First-principles data

RPBE + defect scattering theory predicts that a vacancy–oxygen defect pair (V_{Si}–O_{i}) in RuSi (Pm-3m, #221) (remark: not checked against measurements) has a residual resistivity in the dilute limit of 41.1 μΩ cm per at.%.
r²SCAN gives interstitial osmium diffusion in MoP (P-6m2, #187) a Bader charge of Os (in the lowest state) of -0.85 e, a magnetic moment of Os (in the lowest state) of 0 μB, a relaxation volume (in the lowest state) of 23.5 Å³, a shortest Os-P distance (in the lowest state) of 2.15 Å and a shortest Os-Mo distance (in the lowest state) of 2.62 Å.
r²SCAN predicts that C on O's site next to N on O's site in beta-Ga2O3 (C2/m) (charge +1, at a 3-fold site of O, C1 symmetry, atom: the defect's C, with 1 N and 2 Ga as neighbours) has a single-atom (Einstein) wavenumber (stiffest axis, with all other atoms held) of 1128 cm-1, a single-atom (Einstein) wavenumber (middle axis, with all other atoms held) of 758 cm-1 and a single-atom (Einstein) wavenumber (softest axis, with all other atoms held) of 476 cm-1.
PBEsol on HSE06 geometries predicts that a magnesium–boron defect pair (Mg_{Si}–B_{C}) in 4H-SiC (4H polytype, charge -2, spin 1/2, on the quasi-cubic site of C and the quasi-cubic site of Si, about C3v symmetry, nucleus: Si with 1 B at 1.89 Å and 3 C at 1.89 to 1.92 Å, 1.89 Å from the atom with the most spin, mean of 3 alike) has a net spin on the atom (in its Voronoi cell) of 0.021 electrons.